rhombohedral Zr2Ti2CN3(11-20) surface (R3m), 7.8 Å slab by MGGAC → average DOS within approximately ±0.2 eV of the Fermi level 0.394 states/eV per atom
monoclinic HfTiVSe6 (Cm), two-dimensional crystal, layer number N = 1 by r²SCAN+SOC → average DOS within approximately ±0.2 eV of the Fermi level 0.332 states/eV per atom, maximum spin magnetic moment on a single atom 1.457 μB, maximum on-site orbital magnetic moment (absolute value) 0.018 μB
hexagonal Sc2TeSe(11-20) surface (P-6m2), 5.8 Å slab by r2SCAN → average DOS within approximately ±0.2 eV of the Fermi level 0.681 states/eV per atom
monoclinic CSi7(100) surface (C2/m), 3.7 Å slab by vdW-DF-cx → average DOS within approximately ±0.2 eV of the Fermi level 0.453 states/eV per atom
D019 Fe3Ge (P63/mmc), (10-10) surface, 13.1 Å film by PBEsol → average DOS within approximately ±0.2 eV of the Fermi level 0.789 states/eV per atom, spin polarization around the Fermi energy -1.70 %, maximum spin magnetic moment on a single atom 2.385 μB
Zr2Ge, film, in (100) orientation,, ≈10-Å-thick layer by AM05 → average DOS within approximately ±0.2 eV of the Fermi level 1.077 states/eV per atom
tetragonal Sc2NbZn(110) surface (P4/mmm), 8.7 Å slab by r²SCAN+SOC → average DOS within approximately ±0.2 eV of the Fermi level 1.026 states/eV per atom
Ga3Bi (P63/mmc), (0001) surface, 4.6 Å film by r²SCAN-L (remark: doubtful) → average DOS within approximately ±0.2 eV of the Fermi level 0.427 states/eV per atom
monoclinic CoPtSe4 (P2/m) by r2SCAN → average DOS within approximately ±0.2 eV of the Fermi level 0.284 states/eV per atom
V4InGaC2 (P-6m2), (11-20) surface, 7.4 Å film by HSE06 → average DOS within approximately ±0.2 eV of the Fermi level 0.415 states/eV per atom
hexagonal MoNiCu(11-20) surface (P-6m2), 4.1 Å slab by HSE06 → average DOS within approximately ±0.2 eV of the Fermi level 0.891 states/eV per atom
tetragonal Ti2Ag3(100) surface (P4/nmm), 6.7 Å slab by HSE06 → average DOS within approximately ±0.2 eV of the Fermi level 0.430 states/eV per atom, spin polarization around the Fermi energy 9.65 %, maximum spin magnetic moment on a single atom 1.631 μB
Mn6FeCo5 (Immm), (001) surface, 11.9 Å film by vdW-DF-C09 → average DOS within approximately ±0.2 eV of the Fermi level 1.116 states/eV per atom, spin polarization around the Fermi energy 42.97 %, maximum spin magnetic moment on a single atom 3.203 μB
trigonal La3In2Ga (P-3m1) by HSE06 → average DOS within approximately ±0.2 eV of the Fermi level 0.337 states/eV per atom
Ta5Mn4Fe (P4/mmm), (101) surface, 8.9 Å film by r2SCAN → average DOS within approximately ±0.2 eV of the Fermi level 0.539 states/eV per atom, spin polarization around the Fermi energy 17.89 %, maximum spin magnetic moment on a single atom 4.022 μB
tetragonal Zr2RuZn(110) surface (P4/mmm), 11.5 Å slab by r²SCAN+D3(BJ)-ATM → average DOS within approximately ±0.2 eV of the Fermi level 0.520 states/eV per atom
trigonal Ni2CuIn2 (P3m1) by BLYP → average DOS within approximately ±0.2 eV of the Fermi level 0.553 states/eV per atom
CoCu3In6 (P3m1), (11-20) surface, 8.9 Å film by r²SCAN+rVV10 (remark: doubtful) → average DOS within approximately ±0.2 eV of the Fermi level 0.366 states/eV per atom
tetragonal VNi2Ga(100) surface (I4/mmm), 5.9 Å slab by MGGAC → average DOS within approximately ±0.2 eV of the Fermi level 0.898 states/eV per atom
Ca2CuFeO3S (P4/nmm), (100) surface, 9.4 Å film by PBEsol → average DOS within approximately ±0.2 eV of the Fermi level 0.274 states/eV per atom, spin polarization around the Fermi energy -66.18 %, maximum spin magnetic moment on a single atom 3.522 μB
Sc5Ag4Al (P4/mmm), (110) surface, 9.6 Å film by LDA → average DOS within approximately ±0.2 eV of the Fermi level 1.062 states/eV per atom
cubic Sr2InSn(110) surface (Fm-3m), 11.3 Å slab by mBEEF (remark: doubtful) → average DOS within approximately ±0.2 eV of the Fermi level 0.619 states/eV per atom
Pt4Zn3Ga (I4/mmm), (100) surface, 10.0 Å film by r2SCAN → average DOS within approximately ±0.2 eV of the Fermi level 0.373 states/eV per atom
monoclinic TiNb4(100) surface (C2/m), 20.2 Å slab by LDA → average DOS within approximately ±0.2 eV of the Fermi level 1.456 states/eV per atom
TiPt8, film, in (100) orientation,, about 8 Å thick, with palladium in place of the outermost platinum by LDA+SOC → average DOS within approximately ±0.2 eV of the Fermi level 1.097 states/eV per atom
monoclinic BaLa8Ir4(110) surface (C2/m), 12.3 Å slab by HSE06 → average DOS within approximately ±0.2 eV of the Fermi level 0.622 states/eV per atom
tetragonal Ca2Mg5Y(100) surface (I4/mmm), 10.7 Å slab by PBEsol → average DOS within approximately ±0.2 eV of the Fermi level 0.786 states/eV per atom
HfAl, (110) film, about 12 Å thick by r²SCAN+rVV10 → average DOS within approximately ±0.2 eV of the Fermi level 0.839 states/eV per atom
TiTa2Mo (Immm), (010) surface, 4.6 Å film by r²SCAN+SOC → average DOS within approximately ±0.2 eV of the Fermi level 1.491 states/eV per atom
tetragonal WRu2Si(110) surface (P4/mmm), 6.0 Å slab by HSEsol+SOC → average DOS within approximately ±0.2 eV of the Fermi level 0.473 states/eV per atom
orthorhombic Zr6IrCu5(010) surface (Cmmm), 6.8 Å slab by r2SCAN → average DOS within approximately ±0.2 eV of the Fermi level 1.200 states/eV per atom
Pt2AgZn2, film, in (100) orientation,, thickness: approx. 7 Å, indexing: ordered cell, substitution: Pd for outermost Pt by PBEsol → average DOS within approximately ±0.2 eV of the Fermi level 0.335 states/eV per atom